First-principles data

Within LAK ΔSCF on r2SCAN geometries, an O atom (neighbours Ga at 1.82 Å (which has 4 O), Zn at 1.96 Å (4 O), In at 2.05 Å (5 O); 3.49 Å from the defect) at an O vacancy holding one H (charge +1; as H on metal; the missing O was bonded to 1 Ga and 2 Zn; nearest metals Ga at 1.7 Å, Zn at 1.8 Å, Zn at 2.4 Å, Zn at 3.3 Å and Zn at 3.4 Å) in low-density a-InGaZnO₄ (ρ = 5.53 g/cm³) (remark: not checked against measurements; a learned potential made the glass; without the cell's charged background, about 0.2 eV higher per unit of positive charge) is found to have a core-level O 1s binding-energy shift (relative to its element's mean in the defect-free film) of -0.03 eV.
The reaction Si-H* + AlMe2(OiPr) → Si-AlMe(OiPr)* + CH4 (ligand exchange on a hydrogen-ended surface) on H-covered Si(100)-(2×1) at 1 ML (one H per dimer atom) (1.18 nm² cell) was studied in transition-state theory on r2SCAN+rVV10 (remark: not checked against measurements), where its log10 of the rate constant of crossing the barrier in s⁻¹ (from the adsorbed state, 100 °C) equals -1.7, its log10 of the rate constant of crossing the barrier in s⁻¹ (from the adsorbed state, 200 °C) equals 1.4, its log10 of the rate constant of crossing the barrier in s⁻¹ (from the adsorbed state, 300 °C) equals 3.4 and its log10 of the rate constant of crossing the barrier in s⁻¹ (from the adsorbed state, 400 °C) equals 4.8.
Within r2SCAN+rVV10, a surface O atom (bonded to Si, and to Hf of the adsorbate; 0.4 Å below the adsorbate-free surface's top heavy atom) beside the adsorbed product of the step Hf-O-H* + ZrCl4 → Hf-O-ZrCl3* + HCl (earlier: HfCl4 binds at O-H and loses Cl as HCl, then H2O replaces the grafted group's Cl with OH, releasing HCl (three times)) on α-cristobalite SiO2(101) with 4.9 single silanols per nm² (coverage 0.61 per nm²) (remark: the product may have lower forms) is found to have a bond length O-Si of 1.62 Å and a bond length O-Hf (to the adsorbate) of 1.93 Å.
An O atom (bonded to 2 Zr at 2.11 to 2.25 Å and 2 Hf at 2.21 to 2.34 Å; 4.3 Å into the orthorhombic Hf0.5Zr0.5O2 from the electrode's outer plane that the polarization points away from) in a stack of orthorhombic Hf₀.₅Zr₀.₅O₂ MIM structure with W(001) electrodes was studied in PBEsol ΔSCF on r2SCAN geometries (remark: atoms' shifts narrowly missed their lab check; one small model of the interface; the shift's zero is unsure by a few tenths of an eV), where its core-level O 1s binding-energy shift (relative to the mean line 3 to 5.5 Å from the metal in the orthorhombic Hf0.5Zr0.5O2) equals 0.01 eV, its initial-state part of the O 1s shift (relative to the mean line 3 to 5.5 Å from the metal in the orthorhombic Hf0.5Zr0.5O2) equals -0.01 eV and its final-state (screening) part of the O 1s shift (relative to the mean line 3 to 5.5 Å from the metal in the orthorhombic Hf0.5Zr0.5O2) equals 0.02 eV.
Within harmonic transition-state theory on RPBE//rev-vdW-DF2, the bond-breaking step SiH₄* → SiH₃* + H* on silicon-precovered iridium (111), 7.8 Si nm⁻² (1.03 nm² cell) (remark: the reactant is unbound in this method, so this means little) is found to have a log10 of the forward rate constant in s⁻¹ (200 °C) of 8.1, a log10 of the forward rate constant in s⁻¹ (300 °C) of 8.7 and a log10 of the forward rate constant in s⁻¹ (400 °C) of 9.1.
zinc-blende-type AlN alloyed with Mg and Hf at cation fractions of 25% and 25%, respectively (stress-free, one quasi-random Al24Mg12Hf12N48 cell) was studied in r2SCAN+rVV10 (remark: the same calculation in HSE06 missed its lab check), where its calculated band gap (counting any defect levels) equals 1.8 eV.
A Ga atom (with a share of the trapped electrons; neighbours O at 1.87, 1.89 and 1.96 Å; nearest metal Ga at 2.38 Å; 2.82 Å from the defect) at interstitial H (charge -1; as a hydroxyl; nearest metals Ga at 2.4 Å, Ga at 2.4 Å, Ga at 2.8 Å, Ga at 3.0 Å and Ga at 3.3 Å) in a-Ga₂O₃ was studied in LAK ΔSCF on r2SCAN geometries (remark: not checked against measurements; a learned potential made the glass; metals trap two of the electrons, and in HSE06 such forms are almost never as stable as charge +1; includes a lasting rearrangement of the glass; without the cell's charged background, about 0.2 eV higher per unit of positive charge), where its core-level Ga 2p binding-energy shift (relative to its element's mean in the defect-free film) equals -0.34 eV.
Within transition-state theory with Eckart tunneling on ωB97M-V//ωB97X-D3(BJ), the gas-phase reaction WCl5 + SiF(OSiH3)3 → WCl4F + SiCl(OSiH3)3 (second reactant: a molecular model of a fluoride; surface modeled: silica) (remark: not checked against measurements; strong spin-orbit coupling is left out) is found to have a log10 of the reaction probability per collision (100 °C, high-pressure limit) of -16.1, a log10 of the reaction probability per collision (200 °C, high-pressure limit) of -14.1, a log10 of the reaction probability per collision (300 °C, high-pressure limit) of -12.8 and a log10 of the reaction probability per collision (400 °C, high-pressure limit) of -11.8.
Within rev-vdW-DF2, cyclo[CH₂CH₂CH₂CH₂CH]* on Si-terminated TiSi(210) (b < c < a setting) is found to have a net Bader charge on the adsorbate of -0.64 e, a work function change on adsorption (one adsorbate per 0.97 nm²) of -0.63 eV and a highest harmonic wavenumber of the adsorbate of 3004 cm-1.
Within ωB97M-V//r2SCAN+rVV10, the reaction [C4H9O3P]H* + MoO2Cl2 → [C4H9O3P]MoO2Cl* + HCl at a full inhibitor layer of butylphosphonic acid (bound by BuPO3H2 + OH* → PC4H10O3* + H2O; 3.3 per nm²) on amorphous HfO2 with 6.7 OH per nm² (1.19 nm² cell) (remark: not checked against measurements; one patch of a glass that a learned potential made) is found to have a reaction energy (from the separated reactants to the adsorbed products) of -0.48 eV.
A pair made of Al incorporated on the Zr sublattice and F incorporated on the O sublattice in baddeleyite (zirconium oxide) (in its lowest form at each charge) was studied in DD-r2SCAN (remark: not checked against measurements), where its relaxation volume (charge 0) equals -2.6 Å³, its slope of the formation energy with tensile biaxial strain in the (001) plane (charge 0) equals 155 meV/% and its slope of the formation energy with tensile strain under uniaxial stress along [100] (charge 0) equals 13 meV/%.
MoF₆* + Si* → MoF₅* + SiF* on Si-terminated Mo₃Si(110) was studied in harmonic transition-state theory on optB88-vdW//rev-vdW-DF2 (remark: the same calculation in rev-vdW-DF2 missed its lab check on barriers), where its log10 of the forward rate constant in s⁻¹ (200 °C, per site at unit coverages) equals 3.7, its log10 of the forward rate constant in s⁻¹ (300 °C, per site at unit coverages) equals 5.2, its log10 of the forward rate constant in s⁻¹ (400 °C, per site at unit coverages) equals 6.2 and its log10 of the backward rate constant in s⁻¹ (300 °C, per site at unit coverages) equals -2.5.
Within harmonic transition-state theory on RPBE//rev-vdW-DF2, the formation of Al(CH₃CH(CH₂)CH₃)3Cl* and Ta(CH₃)₃Cl* from Al(CH₃CH(CH₂)CH₃)3* and Ta(CH₃)₃Cl₂* on the Al termination of Al₃Ta(110) is found to have a log10 of the backward rate constant in s⁻¹ (300 °C, per site at unit coverages) of -3.5.
Within RPBE on PBEsol geometries, Bi_Mo at the 1/2⟨111⟩ edge dislocation in molybdenum (Mo) [#229] (Burgers vector 1/2⟨111⟩, line along ⟨112⟩, glide plane (110), one defect per 7.7 Å of line) (remark: the same calculation in r2SCAN missed its lab check in other metals) is found to have a binding energy to the dislocation (positive if they attract) of 1.79 eV.
Within r2SCAN+rVV10, the reaction C2H5O* + H2O → EtOH + OH* at a full inhibitor layer of ethanol (bound by EtOH → C2H5O* + ½ H2; 5.7 per nm²) on bare ruthenium(0001) (1.57 nm² cell) is found to have a H-O distance at the transition state (a bond that the reaction forms) of 1.28 Å, a O-H distance at the transition state (a bond that the reaction breaks) of 1.14 Å, a O-Ru distance at the transition state (a bond that the reaction breaks) of 2.10 Å, a lower bound on the transition state's imaginary frequency of 94 cm-1 and a zero-point correction to the transition-state energy (relative to the separated reactants) of 0.03 eV.
An ordered alloy with Sc substituting for 1 of 8 Al atoms in aluminium nitride (AlN) [#186] (wurtzite structure, neutral Al7ScN8 cell of symmetry P3m1, in shear on (10-10) along [-12-10], other stresses relaxed) was studied in r²SCAN, where its strain energy (at 1.4% shear strain) equals 0.7 meV/atom, its strain energy (at 3.5% shear strain) equals 4.5 meV/atom, its strain energy (at 7% shear strain) equals 17.7 meV/atom, its strain energy (at 10.5% shear strain) equals 38.5 meV/atom, its strain energy (at 14% shear strain) equals 65.4 meV/atom and its strain energy (at 17.5% shear strain) equals 96.3 meV/atom.